Computed values

crystal & space group & system & method & remark & result \\
\hline
corundum (alumina) & - & vanadium dopant on an Al site, charge +1, spin 1/2, about C1 symmetry, nucleus: O with 3 Al at 1.87 to 2.00 Å and 1 V at 1.91 Å, 1.91 Å from the atom with the most spin & r2SCAN on HSE06 geometries & in a test radical the isotropic part was over 25% off the all-electron value & ¹⁷O isotropic hyperfine coupling constant -1.95 MHz; anisotropic ¹⁷O hyperfine coupling constant b (A∥ = a + 2b) -6.14 MHz \\
monoclinic HfO$_2$ & - & Tc on the Hf site, charge 0, spin 3/2, about C1 symmetry, nucleus: O with 1 Tc at 2.02 Å and 2 Hf at 2.10 to 2.16 Å, 2.02 Å from the atom with the most spin & DD-PBE0 on HSE06 geometries & - & ¹⁷O isotropic hyperfine coupling constant 0.32 MHz; anisotropic ¹⁷O hyperfine coupling constant b (A∥ = a + 2b) 2.82 MHz; ¹⁷O quadrupole coupling constant -3.81 MHz; spin density integrated over the atom's Voronoi cell 0.090 electrons \\
ordered Hf0.5Zr0.5O2 & #7 & defect pair of an O vacancy defect and an Y dopant on a Zr site (VO–YZr), polar orthorhombic phase, Hf and Zr in alternate (001) planes, charge +2, spin 1/2, on the O site with 1 Hf and 2 Zr at a mean 2.11 Å, about C1 symmetry, nucleus: O with 2 Hf at 2.11 to 2.14 Å, 1 O at 2.30 Å and 1 Y at 2.35 Å, with the most spin & HSE06 & - & ¹⁷O isotropic hyperfine coupling constant -57.3 MHz; anisotropic ¹⁷O hyperfine coupling constant b (A∥ = a + 2b) -89.6 MHz; ¹⁷O quadrupole coupling constant -9.32 MHz; EFG asymmetry parameter η 0.15; spin density integrated over the atom's Voronoi cell 0.568 electrons; Ns↑ − Ns↓ in the atom's PAW sphere 0.011 electrons \\